DFT results

Calculations on substitutional aluminum (Al_In) near the interface in an amorphous Al2O3-on-In3GaZn2O8 stack, both layers amorphous (0.1 Å into the a-Al2O3 from interface 1) with HISS (remark: one site in one model; a metastable level in HSE06; involves a charge at which the stack's own anions bond to each other; the same calculation in HSE06 missed its lab check) yield an E(+2/+1) − E_V, with E_V of amorphous In3GaZn2O8 of 1.81 eV.